Calculated properties

amorphous indium-zinc oxide (5:1 In:Zn), O atom (neighbours Zn at 1.91 Å (which has 4 O), In at 2.11 Å (6 O), In at 2.15 Å (6 O)), no defects, quench no. 5, restructured to lower energy, spectral broadening 1 eV, energy calibration based on the experimental peak position of ZnO
functional: LAK with a full core hole on r2SCAN geometries
remark: not checked against measurements; a learned potential made the glass
O K-edge XANES peak height (absolute cross section, peak 1 of 3): 0.93 Mb
maximum cross-section σ_max of O K-edge absorption peak 2 of 3: 0.88 Mb
photoabsorption cross-section σ at the 3rd of 3 O K-edge peaks: 0.34 Mb

amorphous In-Ga-Zn oxide (In:Ga:Zn = 1:4:1), O atom (neighbours Ga at 1.79 Å (which has 4 O), Ga at 1.95 Å (5 O), Zn at 1.97 Å (4 O)), defect-free, quenched sample 6, 1 eV broadening, energy scale calibrated to ZnO's measured peak
functional: r2SCAN with a full core hole
remark: not checked against measurements; a learned potential made the glass
O K-edge XANES peak height (absolute cross section, peak 1 of 4): 1.00 Mb
maximum cross-section σ_max of O K-edge absorption peak 2 of 4: 0.74 Mb
photoabsorption cross-section σ at the 3rd of 4 O K-edge peaks: 0.73 Mb
O K-edge NEXAFS peak height (absolute cross section, 4th of 4 peaks): 0.65 Mb

amorphous phase of In-Ga-Zn-O with 1:3:2 cation stoichiometry, O atom (neighbours Ga at 1.92 Å (which has 4 O), Ga at 1.99 Å (4 O), Ga at 2.07 Å (5 O), Zn at 2.16 Å (4 O)), non-defective cell, melt-quench realization 5, spectrum broadened by 1 eV, photon energies calibrated using the experimental ZnO peak
functional: LAK with a full core hole on r2SCAN geometries
remark: not checked against measurements; a learned potential made the glass
O K-edge XANES peak height (absolute cross section, peak 1 of 2): 1.35 Mb
maximum cross-section σ_max of O K-edge absorption peak 2 of 2: 1.04 Mb

amorphous InGaZnO₄ quenched at 3 K/ps, O atom (neighbours Ga at 1.89 Å (which has 5 O), Zn at 2.11 Å (5 O), In at 2.13 Å (6 O), In at 2.25 Å (6 O)), non-defective cell, melt-quench realization 8, spectrum broadened by 1 eV, photon energies calibrated using the experimental ZnO peak
functional: LAK with a full core hole on r2SCAN geometries
remark: not checked against measurements; a learned potential made the glass
O K-edge XANES peak height (absolute cross section, peak 1 of 3): 1.28 Mb
maximum cross-section σ_max of O K-edge absorption peak 2 of 3: 0.74 Mb
photoabsorption cross-section σ at the 3rd of 3 O K-edge peaks: 0.57 Mb

amorphous phase of In-Ga-Zn-O with 2:1:1 cation stoichiometry, O atom (neighbours Ga at 1.90 Å (which has 4 O), In at 2.12 Å (5 O), In at 2.29 Å (6 O), In at 2.32 Å (5 O)), non-defective cell, melt-quench realization 5, spectrum broadened by 1 eV, photon energies calibrated using the experimental ZnO peak
functional: r2SCAN with a full core hole
remark: not checked against measurements; a learned potential made the glass
O K-edge XANES peak height (absolute cross section, peak 1 of 2): 1.14 Mb
maximum cross-section σ_max of O K-edge absorption peak 2 of 2: 0.76 Mb

amorphous phase of In-Ga-Zn-O with 3:2:1 cation stoichiometry, O atom (neighbours Ga at 1.85 Å (which has 4 O), Zn at 1.89 Å (4 O), In at 2.17 Å (6 O)), non-defective cell, melt-quench realization 6, spectrum broadened by 1 eV, photon energies calibrated using the experimental ZnO peak
functional: r2SCAN with a full core hole
remark: not checked against measurements; a learned potential made the glass
O K-edge XANES peak height (absolute cross section, peak 1 of 2): 1.22 Mb
maximum cross-section σ_max of O K-edge absorption peak 2 of 2: 0.52 Mb

amorphous phase of In-Ga-Zn-O with 2:1:3 cation stoichiometry, O atom (neighbours Zn at 1.91 Å (which has 4 O), In at 2.06 Å (5 O), In at 2.14 Å (4 O); 3.15 Å from the defect) at an O vacancy (charge 0; the missing O was bonded to 1 In and 3 Zn; nearest metals In at 1.4 Å, Zn at 1.9 Å, Zn at 2.0 Å, Zn at 2.2 Å and Zn at 3.2 Å), 1 eV line broadening, absolute energy scale set by the measured peak of ZnO
functional: LAK with a full core hole on r2SCAN geometries
remark: not checked against measurements; a learned potential made the glass
O K-edge XANES peak height (absolute cross section, peak 1 of 4): 0.90 Mb
maximum cross-section σ_max of O K-edge absorption peak 2 of 4: 0.73 Mb
photoabsorption cross-section σ at the 3rd of 4 O K-edge peaks: 0.46 Mb
O K-edge NEXAFS peak height (absolute cross section, 4th of 4 peaks): 0.45 Mb

amorphous Ga-Zn oxide (Ga:Zn = 1:2), O atom (neighbours Zn at 1.88 Å (which has 4 O), Zn at 1.89 Å (3 O), Zn at 1.91 Å (4 O); 3.21 Å from the defect) at an O vacancy (charge 0; the missing O was bonded to 1 Ga and 3 Zn; nearest metals Zn at 1.6 Å, Zn at 1.7 Å, Ga at 1.8 Å, Zn at 2.3 Å and Zn at 3.5 Å), 1 eV broadening, energy scale calibrated to ZnO's measured peak
functional: r2SCAN with half a core hole
remark: not checked against measurements; a learned potential made the glass
O K-edge XANES peak height (absolute cross section, peak 1 of 4): 0.89 Mb
maximum cross-section σ_max of O K-edge absorption peak 2 of 4: 0.92 Mb
photoabsorption cross-section σ at the 3rd of 4 O K-edge peaks: 0.91 Mb
O K-edge NEXAFS peak height (absolute cross section, 4th of 4 peaks): 0.62 Mb

amorphous gallium-zinc oxide (2:1 Ga:Zn), O atom (neighbours Ga at 1.85 Å (which has 5 O), Zn at 1.93 Å (4 O), Zn at 2.02 Å (4 O)), non-defective cell, melt-quench realization 5, spectrum broadened by 1 eV, photon energies calibrated using the experimental ZnO peak
functional: LAK with a full core hole on r2SCAN geometries
remark: not checked against measurements; a learned potential made the glass
O K-edge XANES peak height (absolute cross section, peak 1 of 3): 1.21 Mb
maximum cross-section σ_max of O K-edge absorption peak 2 of 3: 0.52 Mb
photoabsorption cross-section σ at the 3rd of 3 O K-edge peaks: 0.44 Mb

amorphous phase of In-Ga-Zn-O with 3:1:2 cation stoichiometry, O atom (neighbours Zn at 1.92 Å (which has 4 O), In at 2.03 Å (5 O), In at 2.11 Å (6 O)), non-defective cell, melt-quench realization 6, spectrum broadened by 1 eV, photon energies calibrated using the experimental ZnO peak
functional: r2SCAN with a full core hole
remark: not checked against measurements; a learned potential made the glass
O K-edge XANES peak height (absolute cross section, peak 1 of 3): 0.85 Mb
maximum cross-section σ_max of O K-edge absorption peak 2 of 3: 0.92 Mb
photoabsorption cross-section σ at the 3rd of 3 O K-edge peaks: 0.34 Mb

amorphous Ga-Zn oxide (Ga:Zn = 1:1), O atom (neighbours Ga at 1.88 Å (which has 4 O), Ga at 1.91 Å (4 O), Zn at 1.91 Å (3 O); 2.35 Å from the defect) at an O vacancy (charge +2; the missing O was bonded to 1 Ga and 3 Zn; nearest metals Ga at 2.1 Å, Zn at 2.2 Å, Zn at 2.3 Å, Zn at 2.4 Å and Zn at 3.7 Å), 1 eV broadening, energy scale calibrated to ZnO's measured peak
functional: r2SCAN with a full core hole
remark: not checked against measurements; a learned potential made the glass
O K-edge XANES peak height (absolute cross section, peak 1 of 3): 1.00 Mb
maximum cross-section σ_max of O K-edge absorption peak 2 of 3: 0.63 Mb
photoabsorption cross-section σ at the 3rd of 3 O K-edge peaks: 0.59 Mb

amorphous phase of In-Ga-Zn-O with 10:1:1 cation stoichiometry, O atom (neighbours In at 2.15 Å (which has 5 O), In at 2.17 Å (6 O), In at 2.20 Å (6 O), In at 2.24 Å (6 O)), non-defective cell, melt-quench realization 7, spectrum broadened by 1 eV, photon energies calibrated using the experimental ZnO peak
functional: r2SCAN with half a core hole
remark: not checked against measurements; a learned potential made the glass
O K-edge XANES peak height (absolute cross section, peak 1 of 3): 1.20 Mb
maximum cross-section σ_max of O K-edge absorption peak 2 of 3: 0.60 Mb
photoabsorption cross-section σ at the 3rd of 3 O K-edge peaks: 0.98 Mb

amorphous indium-zinc oxide (2:1 In:Zn), O atom (neighbours In at 2.10 Å (which has 3 O), In at 2.10 Å (5 O), In at 2.24 Å (6 O); 2.3 Å from the defect) at an O vacancy (charge 0; the missing O was bonded to 4 In; nearest metals In at 1.4 Å, In at 2.0 Å, In at 2.4 Å, In at 2.8 Å and Zn at 3.7 Å), 1 eV line broadening, absolute energy scale set by the measured peak of ZnO
functional: r2SCAN with a full core hole
remark: not checked against measurements; a learned potential made the glass
O K-edge XANES peak height (absolute cross section, peak 1 of 4): 0.76 Mb
maximum cross-section σ_max of O K-edge absorption peak 2 of 4: 0.82 Mb
photoabsorption cross-section σ at the 3rd of 4 O K-edge peaks: 0.70 Mb
O K-edge NEXAFS peak height (absolute cross section, 4th of 4 peaks): 0.44 Mb

amorphous Ga-Zn oxide (Ga:Zn = 5:1), O atom (neighbours Ga at 1.84 Å (which has 4 O), Ga at 1.89 Å (5 O), Zn at 2.02 Å (5 O)), defect-free, quenched sample 8, 1 eV broadening, energy scale calibrated to ZnO's measured peak
functional: LAK with a full core hole on r2SCAN geometries
remark: not checked against measurements; a learned potential made the glass
σ_abs at the only O K-edge peak: 1.20 Mb

amorphous phase of In-Ga-Zn-O with 4:2:3 cation stoichiometry, O atom (neighbours In at 2.09 Å (which has 5 O), In at 2.21 Å (6 O), In at 2.27 Å (6 O), In at 2.28 Å (6 O)), non-defective cell, melt-quench realization 5, spectrum broadened by 1 eV, photon energies calibrated using the experimental ZnO peak
functional: LAK with a full core hole on r2SCAN geometries
remark: not checked against measurements; a learned potential made the glass
O K-edge XANES peak height (absolute cross section, peak 1 of 4): 0.74 Mb
maximum cross-section σ_max of O K-edge absorption peak 2 of 4: 0.72 Mb
photoabsorption cross-section σ at the 3rd of 4 O K-edge peaks: 0.77 Mb
O K-edge NEXAFS peak height (absolute cross section, 4th of 4 peaks): 0.35 Mb

amorphous In-Ga-Zn oxide (In:Ga:Zn = 2:3:1), O atom (neighbours Ga at 1.98 Å (which has 5 O), Zn at 2.04 Å (4 O), In at 2.11 Å (5 O), Ga at 2.21 Å (5 O)), defect-free, quenched sample 7, rearranged to a lower form, 1 eV broadening, energy scale calibrated to ZnO's measured peak
functional: LAK with a full core hole on r2SCAN geometries
remark: not checked against measurements; a learned potential made the glass
O K-edge XANES peak height (absolute cross section, peak 1 of 3): 1.03 Mb
maximum cross-section σ_max of O K-edge absorption peak 2 of 3: 0.86 Mb
photoabsorption cross-section σ at the 3rd of 3 O K-edge peaks: 0.89 Mb

amorphous indium-gallium oxide (2:1 In:Ga), O atom (neighbours Ga at 1.90 Å (which has 5 O), Ga at 2.01 Å (5 O), In at 2.10 Å (6 O), In at 2.33 Å (6 O)), non-defective cell, melt-quench realization 8, spectrum broadened by 1 eV, photon energies calibrated using the experimental ZnO peak
functional: LAK with a full core hole on r2SCAN geometries
remark: not checked against measurements; a learned potential made the glass
O K-edge XANES peak height (absolute cross section, peak 1 of 2): 1.28 Mb
maximum cross-section σ_max of O K-edge absorption peak 2 of 2: 0.77 Mb

amorphous phase of In-Ga-Zn-O with 5:1:6 cation stoichiometry, O atom (of a hydroxyl; neighbours In at 2.12 Å (which has 5 O), In at 2.14 Å (5 O), In at 2.63 Å (6 O); H at 0.991 Å; 0.99 Å from the defect) at interstitial H (charge +1; as a hydroxyl; nearest metals Ga at 2.6 Å, In at 2.7 Å, In at 2.8 Å, In at 2.9 Å and Zn at 3.3 Å), 1 eV line broadening, absolute energy scale set by the measured peak of ZnO
functional: r2SCAN with a full core hole
remark: not checked against measurements; a learned potential made the glass
O K-edge XANES peak height (absolute cross section, peak 1 of 3): 0.78 Mb
maximum cross-section σ_max of O K-edge absorption peak 2 of 3: 1.48 Mb
photoabsorption cross-section σ at the 3rd of 3 O K-edge peaks: 0.36 Mb

amorphous In-Ga-Zn oxide (In:Ga:Zn = 3:1:1), O atom (of a hydroxyl; neighbours Zn at 2.02 Å (which has 4 O), In at 2.19 Å (6 O), In at 2.35 Å (6 O); H at 0.990 Å; 0.99 Å from the defect) at interstitial H (charge +1; as a hydroxyl; nearest metals Zn at 2.3 Å, In at 2.6 Å, In at 2.6 Å, In at 2.6 Å and In at 3.0 Å), 1 eV broadening, energy scale calibrated to ZnO's measured peak
functional: r2SCAN with half a core hole
remark: not checked against measurements; a learned potential made the glass; the structure isn't a minimum in HSE06; includes a lasting rearrangement of the glass
O K-edge XANES peak height (absolute cross section, peak 1 of 2): 0.99 Mb
maximum cross-section σ_max of O K-edge absorption peak 2 of 2: 1.24 Mb

amorphous indium-gallium oxide (1:5 In:Ga), O atom (neighbours Ga at 1.85 Å (which has 4 O), Ga at 1.96 Å (5 O), In at 2.13 Å (5 O)), non-defective cell, melt-quench realization 2, spectrum broadened by 1 eV, photon energies calibrated using the experimental ZnO peak
functional: r2SCAN with a full core hole
remark: not checked against measurements; a learned potential made the glass
O K-edge XANES peak height (absolute cross section, peak 1 of 3): 1.39 Mb
maximum cross-section σ_max of O K-edge absorption peak 2 of 3: 0.67 Mb
photoabsorption cross-section σ at the 3rd of 3 O K-edge peaks: 0.75 Mb

amorphous phase of In-Ga-Zn-O with 1:2:1 cation stoichiometry, O atom (neighbours Ga at 1.82 Å (which has 4 O), Ga at 1.87 Å (4 O), In at 2.27 Å (6 O); 2.66 Å from the defect) at an O vacancy (charge +2; the missing O was bonded to 2 Ga and 1 Zn; nearest metals Ga at 2.5 Å, Zn at 2.7 Å, Ga at 2.7 Å, Ga at 2.9 Å and Ga at 3.1 Å), 1 eV line broadening, absolute energy scale set by the measured peak of ZnO
functional: LAK with a full core hole on r2SCAN geometries
remark: not checked against measurements; a learned potential made the glass
O K-edge XANES peak height (absolute cross section, peak 1 of 2): 1.19 Mb
maximum cross-section σ_max of O K-edge absorption peak 2 of 2: 0.93 Mb

amorphous phase of In-Ga-Zn-O with 2:2:1 cation stoichiometry, O atom (neighbours Ga at 1.97 Å (which has 5 O), In at 2.17 Å (5 O), In at 2.32 Å (5 O), In at 2.33 Å (5 O)), non-defective cell, melt-quench realization 6, spectrum broadened by 1 eV, photon energies calibrated using the experimental ZnO peak
functional: r2SCAN with a full core hole
remark: not checked against measurements; a learned potential made the glass
O K-edge XANES peak height (absolute cross section, peak 1 of 3): 1.12 Mb
maximum cross-section σ_max of O K-edge absorption peak 2 of 3: 0.79 Mb
photoabsorption cross-section σ at the 3rd of 3 O K-edge peaks: 0.81 Mb

amorphous indium-zinc oxide (1:5 In:Zn), O atom (of a hydroxyl; neighbours Zn at 1.97 Å (which has 5 O), Zn at 2.03 Å (5 O), Zn at 2.10 Å (5 O); H at 0.969 Å; 0.97 Å from the defect) at interstitial H (charge +1; as a hydroxyl; nearest metals Zn at 2.4 Å, Zn at 2.5 Å, Zn at 2.6 Å, Zn at 2.6 Å and Zn at 2.7 Å), 1 eV line broadening, absolute energy scale set by the measured peak of ZnO
functional: r2SCAN with a full core hole
remark: not checked against measurements; a learned potential made the glass; includes a lasting rearrangement of the glass
O K-edge XANES peak height (absolute cross section, peak 1 of 2): 1.02 Mb
maximum cross-section σ_max of O K-edge absorption peak 2 of 2: 1.44 Mb

amorphous Ga-Zn oxide (Ga:Zn = 1:5), O atom (neighbours Ga at 1.88 Å (which has 4 O), Zn at 2.01 Å (4 O), Zn at 2.06 Å (4 O), Zn at 2.17 Å (4 O)), defect-free, quenched sample 1, 1 eV broadening, energy scale calibrated to ZnO's measured peak
functional: r2SCAN with half a core hole
remark: not checked against measurements; a learned potential made the glass
O K-edge XANES peak height (absolute cross section, peak 1 of 2): 1.20 Mb
maximum cross-section σ_max of O K-edge absorption peak 2 of 2: 0.38 Mb

amorphous phase of In-Ga-Zn-O with 1:1:4 cation stoichiometry, O atom (neighbours Ga at 1.88 Å (which has 4 O), Zn at 2.00 Å (4 O), In at 2.21 Å (6 O), Zn at 2.35 Å (4 O)), non-defective cell, melt-quench realization 6, spectrum broadened by 1 eV, photon energies calibrated using the experimental ZnO peak
functional: r2SCAN with a full core hole
remark: not checked against measurements; a learned potential made the glass
O K-edge XANES peak height (absolute cross section, peak 1 of 3): 1.36 Mb
maximum cross-section σ_max of O K-edge absorption peak 2 of 3: 0.64 Mb
photoabsorption cross-section σ at the 3rd of 3 O K-edge peaks: 0.43 Mb

amorphous In-Ga-Zn oxide (In:Ga:Zn = 4:1:1), O atom (neighbours Ga at 1.82 Å (which has 4 O), In at 2.08 Å (5 O), In at 2.11 Å (4 O); 2.57 Å from the defect) at an O vacancy (charge 0; the missing O was bonded to 2 In and 1 Ga; nearest metals In at 1.3 Å, In at 1.9 Å, Ga at 2.6 Å, Zn at 3.1 Å and In at 3.9 Å), 1 eV broadening, energy scale calibrated to ZnO's measured peak
functional: r2SCAN with a full core hole
remark: not checked against measurements; a learned potential made the glass
O K-edge XANES peak height (absolute cross section, peak 1 of 4): 0.75 Mb
maximum cross-section σ_max of O K-edge absorption peak 2 of 4: 0.92 Mb
photoabsorption cross-section σ at the 3rd of 4 O K-edge peaks: 0.92 Mb
O K-edge NEXAFS peak height (absolute cross section, 4th of 4 peaks): 0.89 Mb

amorphous indium-gallium oxide (1:1 In:Ga), O atom (neighbours Ga at 1.84 Å (which has 4 O), Ga at 1.85 Å (4 O), In at 2.20 Å (6 O)), non-defective cell, melt-quench realization 6, spectrum broadened by 1 eV, photon energies calibrated using the experimental ZnO peak
functional: r2SCAN with a full core hole
remark: not checked against measurements; a learned potential made the glass
O K-edge XANES peak height (absolute cross section, peak 1 of 4): 1.00 Mb
maximum cross-section σ_max of O K-edge absorption peak 2 of 4: 0.95 Mb
photoabsorption cross-section σ at the 3rd of 4 O K-edge peaks: 1.04 Mb
O K-edge NEXAFS peak height (absolute cross section, 4th of 4 peaks): 0.38 Mb

amorphous phase of In-Ga-Zn-O with 1:1:2 cation stoichiometry, mean spectrum of 8 random O atoms, non-defective cell, melt-quench realization 5, spectrum broadened by 1 eV, photon energies calibrated using the experimental ZnO peak
functional: LAK with a full core hole on r2SCAN geometries
remark: not checked against measurements; a learned potential made the glass
σ_abs at the only O K-edge peak: 1.02 Mb

amorphous phase of In-Ga-Zn-O with 2:1:2 cation stoichiometry, O atom (neighbours Ga at 1.85 Å (which has 4 O), Ga at 1.85 Å (4 O), In at 2.31 Å (5 O); 2.44 Å from the defect) at an O vacancy (charge 0; the missing O was bonded to 2 In and 2 Ga; nearest metals In at 1.9 Å, Ga at 2.1 Å, Ga at 2.2 Å, In at 2.4 Å and Zn at 2.9 Å), 1 eV line broadening, absolute energy scale set by the measured peak of ZnO
functional: r2SCAN with a full core hole
remark: not checked against measurements; a learned potential made the glass; it may ionize in a larger cell
O K-edge XANES peak height (absolute cross section, peak 1 of 4): 0.85 Mb
maximum cross-section σ_max of O K-edge absorption peak 2 of 4: 0.76 Mb
photoabsorption cross-section σ at the 3rd of 4 O K-edge peaks: 0.47 Mb
O K-edge NEXAFS peak height (absolute cross section, 4th of 4 peaks): 0.44 Mb